[RPBE ΔSCF on r²SCAN+rVV10 geometries] uncovered (111) face of rhodium, Mo atom (in Cl2MoO; bonded to O and 2 Cl, and to 2 Rh of the surface) of reacted MoOCl4 (split into Cl2MoO (on Rh) and 2 × Cl (on Rh)), areal coverage of 1.01 per square nanometer (remark: its lab check passed, but had no case like this; its calibration, in a metal, may not carry over; other products may be lower; less sure for a transition metal in a compound): Mo 3d5/2 core-level binding energy relative to E_F (calibrated against one experimental peak) = 229.18 eV
[PBEsol ΔSCF on r²SCAN+rVV10 geometries] θ-TaN(0001), with a full layer of NH in the places of the next N, Mo atom (in ClMoO2; bonded to 2 O and Cl, and to N of the surface) of the adsorbed product of the step N-H* + MoO2Cl2 → N-MoO2Cl* + HCl, coverage 1.12 per nm² (remark: its lab check passed, but had no case like this; an idealized termination; the program warned about the relaxation's electronic state; the slab is probably too thin, so it may be 0.4 eV off; its calibration, in a metal, may not carry over; the product may have lower forms; less sure for a transition metal in a compound): Mo 3d5/2 core-level binding energy relative to E_F (calibrated against one experimental peak) = 230.04 eV
[r²SCAN ΔSCF on r²SCAN+rVV10 geometries] Mo(110) with one threefold-site O atom per two top-layer Mo atoms (2×1 periodicity), surface Mo atom (bonded to 2 O and 10 Mo, and to N of the adsorbate; 1.0 Å below the adsorbate-free surface's top heavy atom; one of 2 alike) beside reacted Zr(NEtMe)4 (split into C9H24N3Zr (on Mo and O) and C3H8N (on Mo)), areal coverage of 0.55 per square nanometer (remark: its lab check passed, but had no case like this; other products may be lower): Mo 3d5/2 core-level binding energy relative to E_F (calibrated against one experimental peak) = 228.34 eV, Mo 3d5/2 binding energy shift relative to the substrate peak = 0.45 eV, initial-state contribution to the Mo 3d5/2 core-level shift relative to the substrate peak = 0.49 eV, Mo 3d5/2 core-level shift from the substrate line (final-state part only) = -0.04 eV
[r²SCAN ΔSCF on r²SCAN+rVV10 geometries] hydroxylated anatase TiO2(001), with 4.7 terminal OH per nm², Mo atom (bonded to O and 4 Cl, and to O of the surface) of intact adsorbed MoOCl4, coverage 0.78 per nm² (remark: its lab check passed, but had no case like this; the real surface's full reconstruction is left out; its calibration, in a metal, may not carry over; less sure, as electrons probably drifted into a level that the hole pulls down; functionals disagree widely; less sure for a transition metal in a compound): E_B(Mo 3d5/2) (adsorbate-free surface E_vac = 0, calibrated to one experimental line) = 238.78 eV
[RPBE ΔSCF on r²SCAN+rVV10 geometries] uncovered (111) face of palladium, Mo atom (bonded to 2 O and 2 Cl, and to Pd of the surface) of intact adsorbed MoO2Cl2, areal coverage of 0.95 per square nanometer (remark: its lab check passed, but had no case like this; its calibration, in a metal, may not carry over; at best metastable, as a reacted form is lower; less sure for a transition metal in a compound): Mo 3d5/2 core-level binding energy relative to E_F (calibrated against one experimental peak) = 229.68 eV
[r²SCAN ΔSCF on r²SCAN+rVV10 geometries] bare β-Ga2O3(010), Mo atom (in ClMoO2; bonded to 2 O and Cl, and to 2 O of the surface) of reacted MoO2Cl2 (split into ClMoO2 (on Ga and O) and Cl (on Ga)), coverage 0.73 per nm² (remark: its lab check passed, but had no case like this; the surface is metastable, as it has a lower form; its calibration, in a metal, may not carry over; other products may be lower; less sure, as electrons probably drifted into a level that the hole pulls down; functionals disagree widely; less sure for a transition metal in a compound): E_B(Mo 3d5/2) (adsorbate-free surface E_vac = 0, calibrated to one experimental line) = 238.34 eV
[r²SCAN ΔSCF on r²SCAN+rVV10 geometries] AlN(10-10), with one F on each top Al and one H on each top N, Mo atom (bonded to 2 O and 2 Cl, and to 2 F of the surface) of intact adsorbed MoO2Cl2, areal coverage of 1.08 per square nanometer (remark: its lab check passed, but had no case like this; its calibration, in a metal, may not carry over; functionals disagree widely; less sure for a transition metal in a compound): E_B(Mo 3d5/2) (adsorbate-free surface E_vac = 0, calibrated to one experimental line) = 238.54 eV
[HSE06 ΔSCF on r²SCAN+rVV10 geometries] low-cristobalite SiO2 (101) facet terminated by single silanols at 4.9/nm², Mo atom (in a molecule with no bond to the surface; bonded to 4 N) of intact adsorbed Mo(NtBu)2(NMe2)2, areal coverage of 0.61 per square nanometer (remark: its lab check passed, but had no case like this; its calibration, in a metal, may not carry over; less sure for a transition metal in a compound): E_B(Mo 3d5/2) (adsorbate-free surface E_vac = 0, calibrated to one experimental line) = 236.63 eV